Relaxed structures from a DFT study of these cases:
- an N vacancy with added 2 H near the interface of Al2O3 on GaN(0001)
- an N vacancy near the interface of Al2O3 on GaN(0001)

They can include metastable forms and reference structures, such as a clean host or a free molecule. Learned potentials proposed many of the starting structures, and made any amorphous part.

A periodic cell (Al52Ga75H6N74O79, charge +1), relaxed in r2SCAN:
286
Lattice="11.4785 0 0 -0.4415 11.47 0 -0.3313 -0.3754 23.6772" pbc="T T T"
N 7.881 5.514 0.026
N 0.799 10.12 0.016
N 8.751 2.484 0.1
N 2.527 4.041 0.075
N 10.967 4.815 0.12
N 4.778 6.277 0.125
N 6.989 8.576 0.13
N 3.934 9.419 0.139
N 6.557 0.216 0.202
N 0.346 1.725 0.173
N 1.705 7.097 0.235
N 10.06 7.852 0.284
N 9.159 10.909 0.271
Ga 5.17 1.513 0.654
Ga 2.163 2.233 0.694
Ga 7.363 3.759 0.658
Ga 4.318 4.489 0.717
Ga 6.582 6.773 0.731
Ga 3.53 7.616 0.713
Ga 2.558 10.672 0.678
Ga 8.314 0.761 0.836
Ga 10.481 3.038 0.756
Ga 1.232 5.281 0.792
Ga 9.588 6.025 0.796
Ga 0.353 8.39 0.799
Ga 5.707 9.868 0.769
Ga 10.966 11.378 0.761
Ga 8.705 9.104 0.877
N 3.55 7.635 2.643
N 2.554 10.691 2.643
N 5.193 1.47 2.651
N 2.107 2.26 2.676
N 10.503 3.003 2.709
N 7.395 3.749 2.667
N 4.298 4.505 2.688
N 6.576 6.813 2.695
N 5.712 9.905 2.71
N 10.953 11.422 2.705
N 8.305 0.718 2.766
N 1.228 5.337 2.76
N 9.624 6.037 2.753
N 0.371 8.379 2.753
N 8.755 9.106 2.807
Ga 3.926 9.478 3.237
Ga 3.435 0.996 3.324
Ga 0.349 1.736 3.349
Ga 5.637 3.239 3.323
Ga 7.851 5.512 3.346
Ga 4.829 6.265 3.252
Ga 1.736 7.131 3.291
Ga 0.814 10.181 3.303
Ga 6.528 0.225 3.354
Ga 8.727 2.507 3.363
Ga 2.534 4.035 3.373
Ga 10.938 4.767 3.394
Ga 10.083 7.815 3.393
Ga 6.982 8.592 3.386
Ga 9.191 10.906 3.385
Ga 3.247 7.593 5.115
N 4.714 6.321 5.244
N 3.88 9.414 5.229
N 0.82 10.304 5.248
N 6.494 0.185 5.307
N 3.407 0.981 5.289
N 0.326 1.721 5.313
N 8.686 2.451 5.322
N 5.59 3.252 5.289
N 2.468 4.06 5.347
N 10.841 4.676 5.339
N 7.772 5.512 5.302
N 6.978 8.592 5.334
N 9.182 10.876 5.34
N 10.071 7.763 5.351
H 0.502 9.385 5.536
Ga 5.171 1.465 5.943
Ga 4.264 4.542 5.928
Ga 6.474 6.82 5.941
Ga 5.634 9.861 5.943
Ga 11.35 -0.022 6.002
Ga 8.259 0.664 5.96
Ga 2.077 2.231 5.982
Ga 10.444 2.924 5.993
Ga 7.358 3.726 5.952
Ga 9.514 5.955 5.966
Ga 8.771 9.08 5.982
Ga 2.59 10.667 5.959
Ga 1.086 5.212 6.121
Ga 0.313 7.471 6.222
H 3.291 7.514 7.115
N -0.088 -0.122 7.944
N 8.271 0.639 7.912
N 5.153 1.432 7.89
N 2.078 2.173 7.941
N 7.39 3.719 7.903
N 4.286 4.498 7.875
N 9.582 5.99 7.928
N 6.508 6.798 7.889
N 8.747 9.065 7.929
N 5.603 9.856 7.893
N 2.519 10.599 7.9
N 10.485 2.912 7.955
N 0.333 8.247 8.001
N 1.184 5.168 8.111
N 3.375 7.534 8.125
Ga 5.613 3.213 8.51
Ga 4.78 6.244 8.545
Ga 6.953 8.6 8.523
Ga 6.49 0.183 8.555
Ga 3.404 0.909 8.586
Ga 0.33 1.645 8.649
Ga 8.704 2.419 8.555
Ga 2.569 3.924 8.607
Ga 10.848 4.693 8.645
Ga 7.811 5.506 8.57
Ga 10.014 7.761 8.633
Ga 3.852 9.382 8.583
Ga 0.773 10.048 8.6
Ga 9.175 10.857 8.587
Ga 1.606 6.973 8.737
N 5.614 3.236 10.433
N 6.466 0.229 10.498
N 3.382 0.898 10.538
N 8.718 2.424 10.491
N 7.792 5.516 10.53
N 4.767 6.297 10.451
N 6.967 8.648 10.453
N 3.837 9.357 10.506
N 9.2 10.865 10.528
N 0.33 1.612 10.639
N 2.6 3.938 10.558
N 10.842 4.713 10.607
N 10.045 7.728 10.571
N 0.786 9.989 10.57
N 1.675 6.992 10.668
Ga 7.374 3.697 11.059
Ga 4.369 4.53 11.113
Ga 1.202 5.162 11.054
Ga 6.498 6.853 11.102
Ga 3.48 7.57 11.133
Ga 8.749 9.095 11.114
Ga 5.619 9.909 11.083
Ga 8.256 0.642 11.189
Ga 5.129 1.502 11.174
Ga 2.111 2.175 11.237
Ga 10.449 2.89 11.176
Ga 2.516 10.592 11.223
Ga 9.507 5.996 11.314
Ga 0.311 8.224 11.301
Ga -0.526 11.245 11.302
H 8.277 0.564 12.72
O 4.772 1.94 12.942
O 7.306 3.356 12.88
O 4.783 4.783 12.938
O 1.097 4.998 12.877
O 6.577 7.392 12.854
O 3.881 7.509 12.921
O 9.062 8.96 12.937
O 5.324 10.001 12.892
O 1.812 2.418 13.068
O 10.377 2.982 13.104
O -0.256 10.693 13.093
O 2.543 10.834 13.096
O 9.014 6.126 13.157
O 0.207 7.842 13.194
Al 8.132 7.673 13.691
Al 5.595 3.302 13.757
Al 0.491 3.565 13.818
Al 5.29 8.391 13.832
Al 8.708 2.905 13.907
Al 4.029 6.065 13.945
Al 0.831 6.365 13.962
Al 4.151 10.905 13.952
Al 10.558 9.198 14.093
Al 1.12 11.143 14.308
Al 2.834 2.398 14.543
O 8.641 1.328 14.753
O -0.304 5.231 14.846
O 2.424 6.198 14.777
Al 9.332 5.738 14.936
O 6.954 8.63 14.871
O 5.528 0.482 15.014
O 4.11 3.599 15
O 4.239 9.431 14.985
O 5.077 6.862 15.088
O 9.638 7.631 15.113
O 3.041 0.739 15.223
O 0.405 0.79 15.172
O 6.647 2.984 15.232
O 8.968 4.019 15.201
O 0.705 9.633 15.237
O 9.433 10.248 15.227
Al 10.133 0.505 15.375
O 1.355 3.146 15.378
Al 7.017 1.177 15.599
O 7.525 5.952 15.661
Al 7.949 9.651 15.959
Al 6.497 7.325 16.146
Al 7.454 4.23 16.3
Al 4.495 0.852 16.505
Al 2.417 6.505 16.522
Al 0.613 1.977 16.641
Al -0.166 5.073 16.646
O 7.248 11.108 16.57
Al 4.341 3.975 16.728
Al 4.065 9.171 16.674
O 10.316 1.444 16.848
O 0.742 6.503 16.913
O 2.582 8.229 16.863
Al 0.975 9.121 16.895
O 9.724 5.839 16.971
Al 9.618 7.625 17.032
O 7.965 8.282 17.098
O 6.139 1.456 17.212
O 3.805 2.381 17.276
O 5.916 4.541 17.37
O 3.232 5.229 17.425
O 5.322 8.072 17.362
O 10.768 8.917 17.438
O -0.03 3.559 17.515
O 3.972 10.768 17.467
O 8.497 3.833 17.783
Al 9.561 2.477 18.03
Al 7.144 0.394 18.087
O 1.503 1.41 18.118
O 1.56 9.878 18.476
Al 9.06 5.375 18.699
O 8.49 1.212 18.768
Al 3.293 2.342 18.963
O 9.701 7.243 19.01
Al 5.073 7.697 19.075
Al 10.268 9.32 19.118
Al 1.528 -0.001 19.206
Al 5.895 4.654 19.198
O 2.129 3.696 19.349
O 8.681 10.144 19.349
O 5.905 10.814 19.252
O -0.63 11.035 19.315
Al 0.306 3.481 19.388
Al 2.925 5.338 19.368
O 4.649 6.03 19.44
O 3.752 8.837 19.447
Al 4.092 10.684 19.357
O 10.562 2.211 19.51
O 10.708 4.977 19.457
O 1.677 6.664 19.457
O 3.39 0.632 19.599
Al 1.944 8.467 19.644
Al 9.861 0.517 19.676
O 4.806 3.288 19.661
O 7.537 5.231 19.702
Al -0.189 6.685 19.812
O 6.513 8.107 19.929
Al 7.113 9.706 19.852
O 0.118 8.524 20.079
O 1.582 -0.252 21.135
O 6.736 2.097 21.337
O 0.537 3.635 21.314
O 3.041 5.16 21.295
O 3.988 10.667 21.311
O 9.327 0.646 21.411
O 3.408 2.319 21.547
Al 5.245 2.955 21.537
O 5.82 4.779 21.513
O 2.044 8.678 21.465
O 8.972 3.874 21.573
Al 7.615 5.145 21.634
O 10.801 6.339 21.559
O 7.238 9.779 21.624
Al 3.167 0.494 21.655
O 8.034 6.934 21.718
O 4.845 7.665 21.729
O 10.025 9.28 21.733
Al 0.476 9.615 21.742
Al 8.355 2.15 21.884
Al 2.235 3.668 21.857
Al 10.614 4.541 21.907
Al 4.495 5.912 21.933
Al 6.648 8.086 21.867
Al 3.682 9.038 21.957
Al 9.638 7.543 22.13
Al 8.761 10.494 22.129
H 0.001 1.341 22.828
H 6.263 -0.168 22.858
H 1.342 6.731 22.891
N 3.099 0.56 23.633
N 5.27 2.89 23.637

A periodic cell (Al52Ga75H6N74O79, charge +1), relaxed in r2SCAN:
286
Lattice="11.4785 0 0 -0.4415 11.47 0 -0.3313 -0.3754 23.6772" pbc="T T T"
N 7.875 5.517 0.041
N 0.805 10.114 0.028
N 8.753 2.478 0.101
N 2.528 4.043 0.103
N 10.975 4.816 0.147
N 4.764 6.29 0.147
N 6.981 8.571 0.143
N 6.551 0.197 0.214
N 0.341 1.719 0.159
N 3.925 9.392 0.165
N 1.696 7.089 0.26
N 10.061 7.849 0.295
N 9.159 10.905 0.269
Ga 5.172 1.506 0.652
Ga 2.163 2.21 0.666
Ga 7.369 3.755 0.659
Ga 4.339 4.494 0.718
Ga 2.566 10.655 0.705
Ga 8.311 0.752 0.833
Ga 10.483 3.034 0.76
Ga 1.234 5.29 0.84
Ga 9.584 6.024 0.808
Ga 6.568 6.771 0.757
Ga 3.503 7.603 0.782
Ga 0.355 8.386 0.821
Ga 5.69 9.851 0.802
Ga 10.966 11.372 0.756
Ga 8.698 9.102 0.876
N 5.201 1.468 2.649
N 2.111 2.219 2.642
N 10.509 3.002 2.713
N 7.412 3.745 2.666
N 4.341 4.517 2.681
N 6.542 6.808 2.723
N 3.479 7.611 2.722
N 5.68 9.88 2.742
N 2.572 10.666 2.67
N 10.948 11.425 2.699
N 8.3 0.708 2.763
N 1.254 5.342 2.838
N 9.625 6.032 2.764
N 0.373 8.385 2.772
N 8.746 9.106 2.804
Ga 2.589 3.982 3.249
Ga 3.45 0.974 3.318
Ga 0.351 1.733 3.342
Ga 5.661 3.235 3.316
Ga 7.841 5.513 3.345
Ga 4.773 6.299 3.331
Ga 3.902 9.407 3.336
Ga 0.815 10.193 3.305
Ga 6.521 0.207 3.351
Ga 8.732 2.495 3.362
Ga 10.945 4.762 3.409
Ga 1.737 7.175 3.448
Ga 10.081 7.821 3.381
Ga 6.977 8.587 3.393
Ga 9.19 10.903 3.379
N 2.655 3.928 5.231
N 0.839 10.39 5.238
N 6.503 0.18 5.303
N 3.43 1.005 5.284
N 0.329 1.738 5.31
N 8.687 2.421 5.321
N 5.652 3.232 5.282
H 2.131 4.807 5.309
N 7.769 5.512 5.303
N 4.688 6.322 5.293
N 10.11 7.764 5.33
N 6.998 8.588 5.341
N 3.892 9.414 5.291
N 9.191 10.876 5.335
N 10.76 4.624 5.351
H 0.574 9.464 5.559
Ga 5.195 1.463 5.945
Ga 4.379 4.516 5.941
Ga 6.482 6.82 5.945
Ga 3.332 7.64 5.857
Ga 11.347 -0.006 6.003
Ga 8.259 0.646 5.962
Ga 2.072 2.196 5.991
Ga 10.42 2.883 6.014
Ga 7.399 3.717 5.959
Ga 9.495 6.002 5.965
Ga 0.479 7.605 6.05
Ga 8.801 9.078 5.974
Ga 5.658 9.868 5.952
Ga 2.611 10.7 5.962
Ga 0.672 5.354 6.408
N 3.362 7.528 7.838
N -0.086 -0.121 7.942
N 8.271 0.623 7.914
N 5.163 1.43 7.891
N 2.08 2.162 7.937
N 7.401 3.711 7.909
N 4.288 4.483 7.872
N 9.587 5.975 7.93
N 6.51 6.793 7.885
N 0.37 8.252 7.926
N 8.769 9.053 7.919
N 5.615 9.847 7.895
N 2.53 10.608 7.896
N 10.478 2.895 7.976
N 1.15 5.127 8.223
Ga 5.623 3.208 8.518
Ga 4.732 6.284 8.474
Ga 6.97 8.593 8.512
Ga 3.841 9.322 8.516
Ga 6.488 0.168 8.559
Ga 3.417 0.9 8.59
Ga 8.696 2.396 8.572
Ga 2.581 3.9 8.611
Ga 7.803 5.506 8.573
Ga 10.063 7.752 8.59
Ga 0.786 10.043 8.575
Ga 9.182 10.845 8.584
Ga 0.333 1.635 8.663
Ga 10.786 4.657 8.735
Ga 1.669 7.002 8.661
N 5.622 3.231 10.437
N 4.756 6.3 10.399
N 6.976 8.644 10.44
N 6.466 0.221 10.499
N 3.389 0.893 10.537
N 8.719 2.41 10.505
N 7.791 5.512 10.53
N 10.061 7.719 10.541
N 3.836 9.337 10.457
N 0.789 9.982 10.549
N 9.205 10.857 10.523
N 0.337 1.605 10.647
N 2.608 3.928 10.557
N 1.688 6.991 10.611
N 10.827 4.699 10.659
Ga 1.211 5.165 11.031
Ga 7.38 3.693 11.065
Ga 4.376 4.537 11.093
Ga 6.486 6.853 11.075
Ga 3.479 7.563 11.109
Ga 8.761 9.081 11.094
Ga 5.611 9.895 11.059
Ga 8.255 0.623 11.196
Ga 5.135 1.496 11.177
Ga 2.12 2.169 11.243
Ga 10.448 2.867 11.206
Ga 2.524 10.576 11.198
Ga 9.501 6.004 11.32
Ga 0.324 8.212 11.272
Ga -0.52 11.231 11.295
H 8.276 0.537 12.727
O 6.565 7.389 12.832
O 4.776 1.934 12.945
O 7.313 3.354 12.884
O 4.788 4.781 12.921
O 1.112 4.999 12.863
O 3.872 7.497 12.9
O 9.066 8.942 12.919
O 5.303 9.992 12.869
O 1.82 2.418 13.069
O 10.386 2.968 13.124
O -0.254 10.681 13.085
O 2.541 10.824 13.076
O 9.004 6.123 13.157
O 0.214 7.83 13.168
Al 8.118 7.669 13.673
Al 5.601 3.301 13.753
Al 0.504 3.571 13.819
Al 5.279 8.387 13.815
Al 8.711 2.902 13.919
Al 4.028 6.057 13.933
Al 0.84 6.362 13.95
Al 4.145 10.907 13.945
Al 10.559 9.182 14.081
Al 1.123 11.127 14.296
Al 2.845 2.389 14.539
O 8.65 1.323 14.756
O -0.294 5.226 14.839
O 2.427 6.193 14.773
Al 9.334 5.741 14.935
O 6.956 8.625 14.856
O 5.542 0.47 15.009
O 4.118 3.6 14.993
O 4.237 9.428 14.976
O 5.078 6.861 15.071
O 9.65 7.628 15.108
O 3.061 0.724 15.206
O 0.42 0.775 15.173
O 6.657 2.978 15.23
O 8.975 4.021 15.206
O 0.709 9.617 15.227
O 9.435 10.242 15.212
Al 10.144 0.497 15.371
O 1.366 3.138 15.379
Al 7.027 1.17 15.598
O 7.525 5.948 15.658
Al 7.954 9.645 15.946
Al 6.496 7.323 16.135
Al 7.458 4.226 16.302
Al 4.508 0.842 16.501
Al 2.419 6.498 16.519
Al 0.622 1.969 16.64
Al -0.165 5.068 16.643
O 7.256 11.099 16.569
Al 4.345 3.97 16.724
Al 4.066 9.166 16.667
O 10.328 1.435 16.846
O 0.745 6.496 16.913
O 2.584 8.223 16.856
Al 0.978 9.113 16.891
O 9.726 5.838 16.967
Al 9.621 7.623 17.028
O 7.968 8.278 17.086
O 6.147 1.448 17.21
O 3.812 2.372 17.268
O 5.92 4.534 17.37
O 3.235 5.221 17.421
O 5.325 8.065 17.354
O 10.77 8.916 17.436
O -0.031 3.552 17.514
O 3.977 10.762 17.465
O 8.503 3.83 17.785
Al 9.575 2.476 18.025
Al 7.153 0.386 18.086
O 1.518 1.404 18.118
O 1.562 9.871 18.474
Al 9.061 5.373 18.701
O 8.5 1.208 18.761
Al 3.283 2.333 18.952
O 9.702 7.241 19.009
Al 5.075 7.691 19.069
Al 10.271 9.316 19.118
Al 1.532 -0.01 19.208
Al 5.893 4.65 19.197
O 2.126 3.692 19.346
O 5.91 10.81 19.253
O -0.627 11.033 19.31
Al 0.306 3.486 19.395
Al 2.928 5.331 19.372
O 4.65 6.026 19.434
O 3.753 8.83 19.437
O 8.684 10.138 19.358
Al 4.097 10.673 19.359
O 10.569 2.209 19.512
O 10.711 4.978 19.453
O 1.68 6.658 19.46
O 3.398 0.627 19.606
Al 1.949 8.461 19.647
Al 9.865 0.516 19.676
O 4.799 3.288 19.664
O 7.537 5.223 19.708
Al -0.188 6.683 19.815
O 6.511 8.101 19.931
Al 7.115 9.698 19.857
O 0.12 8.52 20.08
O 1.584 -0.262 21.135
O 6.742 2.112 21.333
O 0.54 3.64 21.325
O 3.043 5.156 21.304
O 3.989 10.649 21.319
O 9.327 0.645 21.411
Al 5.243 2.958 21.537
O 5.814 4.785 21.528
O 2.046 8.668 21.47
O 3.403 2.316 21.563
O 8.979 3.88 21.591
Al 7.612 5.146 21.641
O 10.802 6.337 21.565
O 7.239 9.773 21.629
Al 3.172 0.484 21.655
O 8.035 6.933 21.727
O 4.843 7.663 21.735
O 10.031 9.276 21.74
Al 0.481 9.607 21.751
Al 8.359 2.151 21.885
Al 2.236 3.67 21.877
Al 10.621 4.544 21.932
Al 6.644 8.082 21.877
Al 4.488 5.917 21.955
Al 3.678 9.026 21.984
Al 9.64 7.541 22.141
Al 8.763 10.49 22.126
H -0.021 1.335 22.814
H 6.255 -0.206 22.87
H 1.345 6.715 22.916
N 3.105 0.54 23.632
N 5.276 2.884 23.636

A periodic cell (Al52Ga75H6N74O79, charge +1), relaxed in r2SCAN:
286
Lattice="11.4785 0 0 -0.4415 11.47 0 -0.3313 -0.3754 23.6772" pbc="T T T"
N 2.557 3.954 0.023
N 7.881 5.479 0.039
N 8.752 2.436 0.104
N 10.945 4.748 0.078
N 4.776 6.245 0.145
N 6.996 8.536 0.147
N 0.819 10.039 0.068
N 6.564 0.162 0.216
N 0.345 1.651 0.18
N 3.935 9.352 0.168
N 1.708 7.009 0.27
N 10.089 7.811 0.333
N 9.174 10.871 0.287
Ga 2.175 2.147 0.65
Ga 5.179 1.463 0.656
Ga 7.372 3.719 0.662
Ga 4.339 4.447 0.696
Ga 1.229 5.163 0.675
Ga 2.57 10.598 0.735
Ga 8.319 0.715 0.846
Ga 10.484 2.979 0.753
Ga 9.596 5.978 0.798
Ga 6.578 6.736 0.757
Ga 3.514 7.558 0.779
Ga 5.703 9.818 0.795
Ga 10.985 11.301 0.797
Ga 0.394 8.306 0.889
Ga 8.712 9.067 0.89
N 2.124 2.14 2.628
N 1.19 5.034 2.647
N 5.198 1.431 2.656
N 10.506 2.941 2.717
N 7.415 3.716 2.669
N 4.342 4.485 2.666
N 6.56 6.783 2.72
N 3.545 7.607 2.693
N 5.72 9.878 2.734
N 2.557 10.597 2.712
N 10.964 11.355 2.749
N 8.312 0.686 2.775
H 1.391 6.014 2.808
N 9.632 6.001 2.759
N 8.758 9.078 2.812
N 0.43 8.28 2.858
Ga 3.451 0.907 3.332
Ga 5.663 3.203 3.316
Ga 2.627 3.88 3.253
Ga 7.845 5.487 3.347
Ga 4.793 6.268 3.325
Ga 3.973 9.417 3.342
Ga 6.54 0.199 3.366
Ga 0.363 1.68 3.352
Ga 8.735 2.47 3.376
Ga 10.898 4.702 3.405
Ga 10.078 7.786 3.416
Ga 6.985 8.561 3.399
Ga 0.797 10.128 3.426
Ga 9.185 10.873 3.407
Ga 1.984 7.578 3.836
N 2.66 3.836 5.208
N 6.53 0.2 5.316
N 3.418 0.897 5.296
N 0.343 1.671 5.318
N 8.746 2.476 5.334
N 5.639 3.207 5.282
N 7.785 5.501 5.303
N 4.759 6.276 5.286
N 6.929 8.595 5.343
N 3.909 9.409 5.307
H 1.888 4.453 5.441
N 10.89 4.748 5.353
N 9.935 7.824 5.351
N 0.766 10.021 5.384
N 9.172 10.888 5.357
Ga 5.177 1.436 5.949
Ga 4.353 4.499 5.925
Ga 3.448 7.595 5.864
Ga 8.287 0.697 5.981
Ga 2.097 2.121 5.987
Ga 10.512 2.957 6.007
Ga 7.392 3.719 5.96
Ga 9.486 6.035 5.975
Ga 6.505 6.808 5.955
Ga 8.677 9.123 5.997
Ga 5.646 9.902 5.977
Ga 2.534 10.6 5.99
Ga 10.931 11.364 6.018
Ga 0.188 8.284 6.126
Ga 0.681 5.901 6.27
N 3.354 7.58 7.827
N 8.265 0.675 7.932
N 5.149 1.457 7.894
N 2.068 2.205 7.931
N 7.382 3.743 7.91
N 4.277 4.518 7.856
N 9.565 6.032 7.933
N 6.499 6.825 7.897
N 8.72 9.105 7.946
N 5.602 9.893 7.918
N 2.498 10.639 7.933
N -0.109 -0.078 7.965
N 10.487 2.961 7.96
N 1.153 5.288 8.05
N 0.279 8.373 8.067
Ga 5.601 3.237 8.515
Ga 2.53 3.992 8.527
Ga 4.716 6.315 8.473
Ga 6.938 8.627 8.541
Ga 3.828 9.37 8.532
Ga 6.482 0.215 8.578
Ga 3.404 0.938 8.593
Ga 0.316 1.681 8.647
Ga 8.705 2.454 8.564
Ga 7.792 5.533 8.58
Ga 1.639 7.107 8.649
Ga 9.163 10.889 8.612
Ga 10.832 4.74 8.651
Ga 9.997 7.802 8.65
Ga 0.757 10.132 8.671
N 5.599 3.26 10.44
N 4.741 6.338 10.396
N 6.45 0.267 10.523
N 3.373 0.93 10.542
N 8.713 2.459 10.497
N 2.572 3.986 10.488
N 7.777 5.541 10.537
N 6.954 8.678 10.467
N 3.823 9.378 10.471
N 0.312 1.642 10.631
N 10.835 4.751 10.599
N 1.674 7.049 10.605
N 10.025 7.758 10.586
N 0.772 10.04 10.62
N 9.188 10.895 10.556
Ga 1.198 5.223 11.016
Ga 7.362 3.724 11.064
Ga 4.346 4.571 11.067
Ga 6.473 6.88 11.086
Ga 3.468 7.603 11.114
Ga 8.734 9.123 11.137
Ga 5.596 9.936 11.075
Ga 8.244 0.678 11.204
Ga 5.103 1.536 11.195
Ga 2.093 2.221 11.185
Ga 10.447 2.928 11.177
Ga 2.515 10.616 11.225
Ga 9.495 6.026 11.316
Ga 0.303 8.253 11.288
Ga -0.54 11.284 11.343
H 8.267 0.617 12.736
O 1.102 5.024 12.843
O 6.572 7.393 12.849
O 7.303 3.357 12.882
O 4.783 4.798 12.901
O 3.886 7.522 12.902
O 5.304 10.015 12.886
O 4.705 1.984 12.975
O 1.828 2.439 13.014
O 9.056 8.969 12.957
O 10.395 2.997 13.105
O -0.27 10.712 13.131
O 2.539 10.814 13.097
O 9.016 6.128 13.163
O 0.205 7.844 13.177
Al 8.128 7.669 13.691
Al 5.605 3.33 13.759
Al 0.534 3.574 13.798
Al 5.292 8.406 13.823
Al 8.721 2.905 13.908
Al 4.044 6.073 13.919
Al 0.845 6.377 13.947
Al 4.135 10.914 13.974
Al 10.559 9.194 14.109
Al 1.131 11.102 14.335
Al 2.918 2.369 14.439
O 8.674 1.329 14.764
O -0.27 5.235 14.849
O 2.444 6.188 14.751
Al 9.354 5.738 14.938
O 6.961 8.627 14.871
O 5.565 0.482 15.004
O 4.139 3.613 14.989
O 4.257 9.435 14.991
O 5.079 6.861 15.082
O 9.637 7.628 15.123
O 3.104 0.712 15.183
O 0.461 0.753 15.233
O 6.666 2.978 15.227
O 8.97 4.029 15.194
O 0.709 9.57 15.239
O 1.424 3.114 15.322
O 9.452 10.259 15.252
Al 10.178 0.518 15.392
Al 7.046 1.175 15.597
O 7.538 5.955 15.684
Al 7.966 9.646 15.955
Al 6.501 7.326 16.146
Al 7.457 4.229 16.294
Al 4.526 0.847 16.499
Al 2.469 6.514 16.487
Al 0.677 2.021 16.637
Al -0.104 5.145 16.649
O 7.254 11.095 16.569
Al 4.33 3.961 16.722
Al 4.1 9.176 16.68
O 10.353 1.551 16.814
O 0.76 6.648 16.817
O 2.649 8.215 16.858
Al 0.967 8.965 16.881
O 9.761 5.83 16.982
Al 9.6 7.614 17.046
O 7.961 8.285 17.106
O 6.164 1.453 17.214
O 3.817 2.361 17.274
O 5.91 4.524 17.364
O 3.2 5.206 17.416
O 5.345 8.062 17.371
O 10.748 8.9 17.448
O 0.15 3.648 17.51
O 4.006 10.767 17.475
O 8.501 3.829 17.78
Al 9.505 2.441 18.038
Al 7.134 0.355 18.084
O 1.53 1.413 18.145
O 1.55 9.81 18.461
Al 9.067 5.359 18.712
O 8.496 1.155 18.763
Al 3.303 2.295 18.964
O 9.696 7.202 19.024
Al 5.087 7.669 19.078
Al 10.297 9.319 19.122
Al 1.556 -0.048 19.185
Al 5.897 4.623 19.191
O 5.924 10.773 19.262
O -0.61 11.034 19.299
Al 0.332 3.459 19.364
O 2.169 3.661 19.409
Al 2.928 5.321 19.372
O 4.651 6 19.423
O 1.656 6.629 19.438
O 3.757 8.8 19.446
O 8.711 10.118 19.389
Al 4.112 10.639 19.37
O 10.557 2.209 19.469
O 10.7 4.941 19.497
O 3.4 0.573 19.598
Al 9.882 0.5 19.685
O 4.831 3.244 19.662
O 7.533 5.209 19.706
Al 1.947 8.434 19.651
Al -0.203 6.663 19.843
O 6.525 8.075 19.943
Al 7.137 9.67 19.868
O 0.116 8.497 20.097
O 1.597 -0.32 21.144
O 6.742 2.03 21.333
O 0.538 3.581 21.302
O 3.048 5.141 21.3
O 4.002 10.606 21.322
O 9.354 0.622 21.419
O 3.435 2.251 21.537
Al 5.26 2.904 21.529
O 5.82 4.741 21.526
O 2.054 8.611 21.478
O 8.95 3.831 21.561
Al 7.611 5.118 21.641
O 10.81 6.307 21.584
O 7.259 9.746 21.641
Al 3.181 0.427 21.663
O 8.054 6.903 21.744
O 4.859 7.625 21.739
Al 2.256 3.61 21.791
O 10.05 9.245 21.777
Al 0.494 9.558 21.78
Al 8.352 2.109 21.892
Al 10.601 4.491 21.856
Al 6.661 8.053 21.884
Al 4.499 5.878 21.959
Al 3.687 8.983 21.987
Al 8.784 10.464 22.141
Al 9.659 7.511 22.177
H -0.03 1.251 22.836
H 6.272 -0.228 22.872
H 1.348 6.695 22.927
N 3.117 0.476 23.638
N 5.286 2.837 23.634
